DFT results

Task: estimate the r²SCAN result for Na<sub>2</sub>AgI<sub>4</sub> in P6<sub>3</sub>/mmc, no. 194.
Answer: calculated E<sub>gap</sub> 0.00 eV

Q: What does r2SCAN+rVV10 give for CsTl<sub>3</sub>Br<sub>4</sub> in R-3m, no. 166?
A: The calculated E<sub>gap</sub> is 3.17 eV.